DFT results

- nickel substituted for aluminum at the (112)[1-10] symmetrical tilt grain boundary in theta-CuAl2, solute on the Al site 0.5 Å away from the interface plane, boundary area of 0.83 nm² per solute atom: r²SCAN (remark: not checked against measurements) solute segregation energy, referenced to a substitutional site in bulk CuAl2 (negative values favour segregation) -1.05 eV